First-principles data

Q: What does DFT-r2SCAN give for a (10-10) slab of hexagonal GdNiP (#194) (terminated by half a plane of Gd, with NiP beneath)?
A: The isotropic part of the surface stress tensor (positive for tension) is -0.1 N/m.